Computed values

Task: estimate the r2SCAN result for W (Im-3m, cubic) (relaxed [100] tensile loading at a fixed hydrostatic pressure of −2 GPa, stress and strain measured from equilibrium at that pressure).
Answer: shortest W-W distance (among the unstrained crystal's neighbours, at the highest stress) 2.82 Å and longest W-W distance (among the unstrained crystal's neighbours, at the highest stress) 3.65 Å